First-principles data

When HCl-adsorbed hydroxylated hexagonal La2O3(0001) (5.0 HCl nm⁻², rearranged OH termination) (1.20 nm² cell) is calculated with r2SCAN+rVV10 (remark: a rebuilt layer, which a real surface needn't reach; from a provisional projection), the mean Cl-La ICOHP for added chlorine bonded to 3 La is -2.06 eV and the mean ICOBI per Cl–La bond, added Cl with 3 La neighbors is 0.32.